{"compound": "CuPt-ordered GaAlAs2", "space_group": "R3m", "method": "r²SCAN", "per-atom electron population of the occupied As(4p) states": 3.8, "occupied As 4p band center relative to the valence band maximum [eV]": -2.77}
{"compound": "triclinic C₁₀H₄N₂S₂", "space_group": "P1̄", "method": "r²SCAN+rVV10", "per-atom electron population of the occupied C(2p) states": 2.7, "occupied C 2p band center relative to the valence band maximum [eV]": -5.40, "per-atom electron population of the occupied H(1s) states": 0.7, "occupied H 1s band center relative to the valence band maximum [eV]": -6.79, "per-atom electron population of the occupied N(2p) states": 3.5, "occupied N 2p band center relative to the valence band maximum [eV]": -3.87}